Calculated properties

TaNb4Se2S2 [C2/m] was studied in r2SCAN meta-GGA, where its main component Vzz of the EFG tensor at Ta equals -32.1 ×10²¹ V/m², its asymmetry parameter of the electric field gradient at Ta equals 0.12, its magnitude of CQ(Ta) equals 2463 MHz, its highest nuclear quadrupole resonance frequency of tantalum equals 527 MHz, its main component Vzz of the EFG tensor at Se equals 7.09 ×10²¹ V/m² and its asymmetry parameter of the electric field gradient at Se equals 0.59. NaAcH2F6 [C2/c] was studied in r2SCAN meta-GGA, where its main component Vzz of the EFG tensor at Na equals 1.09 ×10²¹ V/m², its asymmetry parameter of the electric field gradient at Na equals 0.94, its magnitude of CQ(Na) equals 2.74 MHz, its highest nuclear quadrupole resonance frequency of sodium equals 1.56 MHz, its main component Vzz of the EFG tensor at Ac equals 18.0 ×10²¹ V/m² and its asymmetry parameter of the electric field gradient at Ac equals 0.77. ZrWCr [Imma] was studied in r2SCAN meta-GGA, where its main component Vzz of the EFG tensor at Cr equals -2.50 ×10²¹ V/m², its asymmetry parameter of the electric field gradient at Cr equals 0.60, its magnitude of CQ(Cr) equals 9.06 MHz and its highest nuclear quadrupole resonance frequency of chromium equals 4.80 MHz. Within r2SCAN meta-GGA, Y5Al2Sn [I4/mcm] is found to have a main component Vzz of the EFG tensor at Al of -1.11 ×10²¹ V/m², an asymmetry parameter of the electric field gradient at Al of 0.95, a magnitude of CQ(Al) of 3.93 MHz, a highest nuclear quadrupole resonance frequency of aluminum of 1.05 MHz, a main component Vzz of the EFG tensor at Sn of 1.39 ×10²¹ V/m² and an asymmetry parameter of the electric field gradient at Sn of 0.00. Co2ZrGe4O12 [P4/nbm] was studied in r²SCAN+U, where its main component Vzz of the EFG tensor at Co equals 11.2 ×10²¹ V/m², its asymmetry parameter of the electric field gradient at Co equals 0.51, its magnitude of CQ(Co) equals 114 MHz, its highest nuclear quadrupole resonance frequency of cobalt equals 23.7 MHz, its main component Vzz of the EFG tensor at Zr equals 8.74 ×10²¹ V/m² and its asymmetry parameter of the electric field gradient at Zr equals 0.00. Within r2SCAN meta-GGA, TbScO3 [Pnma] is found to have a main component Vzz of the EFG tensor at Sc of -1.35 ×10²¹ V/m², an asymmetry parameter of the electric field gradient at Sc of 0.94, a magnitude of CQ(Sc) of 7.19 MHz and a highest nuclear quadrupole resonance frequency of scandium of 1.39 MHz. Y4MgZn5 [P4/mmm] was studied in r2SCAN meta-GGA, where its main component Vzz of the EFG tensor at Mg equals -0.87 ×10²¹ V/m², its asymmetry parameter of the electric field gradient at Mg equals 0.00, its magnitude of CQ(Mg) equals 4.16 MHz and its highest nuclear quadrupole resonance frequency of magnesium equals 1.25 MHz. Within r2SCAN meta-GGA, Ni2Rh3Ir2 [P-1] is found to have a main component Vzz of the EFG tensor at Ni of 0.98 ×10²¹ V/m², an asymmetry parameter of the electric field gradient at Ni of 0.54, a magnitude of CQ(Ni) of 3.82 MHz and a highest nuclear quadrupole resonance frequency of nickel of 2.00 MHz. Within r2SCAN meta-GGA, La6AuGa [I4/mmm] is found to have a main component Vzz of the EFG tensor at Ga of -2.93 ×10²¹ V/m², an asymmetry parameter of the electric field gradient at Ga of 0.00, a magnitude of CQ(Ga) of 12.1 MHz and a highest nuclear quadrupole resonance frequency of gallium of 6.06 MHz. TiIn [Pnma] was studied in r2SCAN meta-GGA, where its main component Vzz of the EFG tensor at Ti equals -1.03 ×10²¹ V/m², its asymmetry parameter of the electric field gradient at Ti equals 0.97, its magnitude of CQ(Ti) equals 6.16 MHz, its highest nuclear quadrupole resonance frequency of titanium equals 1.18 MHz, its main component Vzz of the EFG tensor at In equals 9.43 ×10²¹ V/m² and its asymmetry parameter of the electric field gradient at In equals 0.68. Cs2Cu2TiS4 [P42/mcm] was studied in r²SCAN+rVV10, where its main component Vzz of the EFG tensor at S equals 5.14 ×10²¹ V/m², its asymmetry parameter of the electric field gradient at S equals 0.51, its magnitude of CQ(S) equals 8.62 MHz and its highest nuclear quadrupole resonance frequency of sulfur equals 4.49 MHz. Ca2SnO2S2 [C2/m] was studied in r2SCAN meta-GGA, where its main component Vzz of the EFG tensor at O equals 8.68 ×10²¹ V/m², its asymmetry parameter of the electric field gradient at O equals 0.04, its magnitude of CQ(O) equals 5.37 MHz, its highest nuclear quadrupole resonance frequency of oxygen equals 1.61 MHz, its main component Vzz of the EFG tensor at S equals -7.45 ×10²¹ V/m² and its asymmetry parameter of the electric field gradient at S equals 0.28. Within r2SCAN meta-GGA, Sc11Ni4Al9 [Cmmm] is found to have a main component Vzz of the EFG tensor at Ni of 5.59 ×10²¹ V/m², an asymmetry parameter of the electric field gradient at Ni of 0.76, a magnitude of CQ(Ni) of 21.9 MHz and a highest nuclear quadrupole resonance frequency of nickel of 12.0 MHz. Zr3FeRh2 [P4/mmm] was studied in r2SCAN meta-GGA, where its main component Vzz of the EFG tensor at Fe equals 1.57 ×10²¹ V/m², its asymmetry parameter of the electric field gradient at Fe equals 0.00, its main component Vzz of the EFG tensor at Rh equals -2.40 ×10²¹ V/m² and its asymmetry parameter of the electric field gradient at Rh equals 0.00. Within r2SCAN meta-GGA, Zr2Pd3Au4 [C2/m] is found to have a main component Vzz of the EFG tensor at Zr of -1.52 ×10²¹ V/m², an asymmetry parameter of the electric field gradient at Zr of 0.36, a magnitude of CQ(Zr) of 6.48 MHz and a highest nuclear quadrupole resonance frequency of zirconium of 1.90 MHz. Within r2SCAN meta-GGA, CdZnGe2As4 [I-4] is found to have a main component Vzz of the EFG tensor at Cd of 1.96 ×10²¹ V/m², an asymmetry parameter of the electric field gradient at Cd of 0.00, a main component Vzz of the EFG tensor at Zn of 1.77 ×10²¹ V/m², an asymmetry parameter of the electric field gradient at Zn of 0.00, a magnitude of CQ(Zn) of 5.22 MHz and a highest nuclear quadrupole resonance frequency of zinc of 1.57 MHz. Hf2GeSi [Amm2] was studied in r2SCAN meta-GGA, where its main component Vzz of the EFG tensor at Ge equals -5.22 ×10²¹ V/m², its asymmetry parameter of the electric field gradient at Ge equals 0.15, its magnitude of CQ(Ge) equals 24.8 MHz, its highest nuclear quadrupole resonance frequency of germanium equals 4.12 MHz, its main component Vzz of the EFG tensor at Si equals -2.24 ×10²¹ V/m² and its asymmetry parameter of the electric field gradient at Si equals 0.25. TlLu2F7 [Cmmm] was studied in r2SCAN meta-GGA, where its main component Vzz of the EFG tensor at Tl equals -6.83 ×10²¹ V/m², its asymmetry parameter of the electric field gradient at Tl equals 0.69, its main component Vzz of the EFG tensor at Lu equals 5.13 ×10²¹ V/m², its asymmetry parameter of the electric field gradient at Lu equals 0.15, its magnitude of CQ(Lu) equals 433 MHz and its highest nuclear quadrupole resonance frequency of lutetium equals 92.6 MHz. Na(CH4ON2)Cl·H2O [C2] was studied in r²SCAN+rVV10, where its main component Vzz of the EFG tensor at Cl equals 0.68 ×10²¹ V/m², its asymmetry parameter of the electric field gradient at Cl equals 0.82, its magnitude of CQ(Cl) equals 1.34 MHz and its highest nuclear quadrupole resonance frequency of chlorine equals 0.740 MHz. Within r2SCAN meta-GGA, Sc2RuZnC [P4/mmm] is found to have a main component Vzz of the EFG tensor at Sc of -7.78 ×10²¹ V/m², an asymmetry parameter of the electric field gradient at Sc of 0.55, a magnitude of CQ(Sc) of 41.4 MHz, a highest nuclear quadrupole resonance frequency of scandium of 8.59 MHz, a main component Vzz of the EFG tensor at Ru of -23.8 ×10²¹ V/m² and an asymmetry parameter of the electric field gradient at Ru of 0.00. Within r2SCAN meta-GGA, Hf2TiZnN [P4/mmm] is found to have a main component Vzz of the EFG tensor at N of -1.66 ×10²¹ V/m², an asymmetry parameter of the electric field gradient at N of 0.00, a magnitude of CQ(N) of 0.822 MHz and a highest nuclear quadrupole resonance frequency of nitrogen of 0.617 MHz. Within r2SCAN meta-GGA, Ag4Zn [Immm] is found to have a main component Vzz of the EFG tensor at Zn of -0.54 ×10²¹ V/m², an asymmetry parameter of the electric field gradient at Zn of 0.89, a magnitude of CQ(Zn) of 1.59 MHz and a highest nuclear quadrupole resonance frequency of zinc of 0.429 MHz. Within r2SCAN meta-GGA, Ni2PdPt [P4/mmm] is found to have a main component Vzz of the EFG tensor at Ni of 3.28 ×10²¹ V/m², an asymmetry parameter of the electric field gradient at Ni of 0.57, a magnitude of CQ(Ni) of 12.8 MHz, a highest nuclear quadrupole resonance frequency of nickel of 6.76 MHz, a main component Vzz of the EFG tensor at Pd of 2.23 ×10²¹ V/m² and an asymmetry parameter of the electric field gradient at Pd of 0.00. CoSnAs [Pmn21] was studied in r2SCAN meta-GGA, where its main component Vzz of the EFG tensor at Co equals 7.21 ×10²¹ V/m², its asymmetry parameter of the electric field gradient at Co equals 0.94, its magnitude of CQ(Co) equals 73.2 MHz, its highest nuclear quadrupole resonance frequency of cobalt equals 14.2 MHz, its main component Vzz of the EFG tensor at Sn equals -17.8 ×10²¹ V/m² and its asymmetry parameter of the electric field gradient at Sn equals 0.08. Y4ZrCu5 [P4/mmm] was studied in r2SCAN meta-GGA, where its main component Vzz of the EFG tensor at Zr equals 6.90 ×10²¹ V/m², its asymmetry parameter of the electric field gradient at Zr equals 0.00, its magnitude of CQ(Zr) equals 29.4 MHz and its highest nuclear quadrupole resonance frequency of zirconium equals 8.81 MHz. LaAgOTe [P4/nmm] was studied in r2SCAN meta-GGA, where its main component Vzz of the EFG tensor at Ag equals -1.88 ×10²¹ V/m², its asymmetry parameter of the electric field gradient at Ag equals 0.00, its main component Vzz of the EFG tensor at La equals 12.4 ×10²¹ V/m², its asymmetry parameter of the electric field gradient at La equals 0.00, its magnitude of CQ(La) equals 61.9 MHz and its highest nuclear quadrupole resonance frequency of lanthanum equals 13.3 MHz. Cs2KBr3 [P-3m1] was studied in r²SCAN+rVV10, where its main component Vzz of the EFG tensor at Cs equals -3.20 ×10²¹ V/m², its asymmetry parameter of the electric field gradient at Cs equals 0.00, its magnitude of CQ(Cs) equals 0.266 MHz, its highest nuclear quadrupole resonance frequency of cesium equals 0.057 MHz, its main component Vzz of the EFG tensor at K equals 0.79 ×10²¹ V/m² and its asymmetry parameter of the electric field gradient at K equals 0.00. Within r²SCAN+U, FeTaO4 [Pnc2] is found to have a main component Vzz of the EFG tensor at Fe of -2.23 ×10²¹ V/m², an asymmetry parameter of the electric field gradient at Fe of 0.02, a main component Vzz of the EFG tensor at Ta of 21.6 ×10²¹ V/m², an asymmetry parameter of the electric field gradient at Ta of 0.70, a magnitude of CQ(Ta) of 1654 MHz and a highest nuclear quadrupole resonance frequency of tantalum of 336 MHz. Within r2SCAN meta-GGA, Ti8AgZn3 [P4/mmm] is found to have a main component Vzz of the EFG tensor at Ag of -6.56 ×10²¹ V/m² and an asymmetry parameter of the electric field gradient at Ag of 0.00. Rb2Sr(SeO4)2 [R-3m] was studied in r2SCAN meta-GGA, where its main component Vzz of the EFG tensor at Rb equals -3.17 ×10²¹ V/m², its asymmetry parameter of the electric field gradient at Rb equals 0.00, its magnitude of CQ(Rb) equals 10.2 MHz, its highest nuclear quadrupole resonance frequency of rubidium equals 5.12 MHz, its main component Vzz of the EFG tensor at Sr equals -8.07 ×10²¹ V/m² and its asymmetry parameter of the electric field gradient at Sr equals 0.00. Hf2Ru3Sn [P4/mmm] was studied in r2SCAN meta-GGA, where its main component Vzz of the EFG tensor at Hf equals 5.49 ×10²¹ V/m², its asymmetry parameter of the electric field gradient at Hf equals 0.00, its magnitude of CQ(Hf) equals 448 MHz, its highest nuclear quadrupole resonance frequency of hafnium equals 95.9 MHz, its main component Vzz of the EFG tensor at Sn equals -8.38 ×10²¹ V/m² and its asymmetry parameter of the electric field gradient at Sn equals 0.00. Mg6AgGa5 [Cmmm] was studied in r2SCAN meta-GGA, where its main component Vzz of the EFG tensor at Ag equals 2.20 ×10²¹ V/m² and its asymmetry parameter of the electric field gradient at Ag equals 0.56.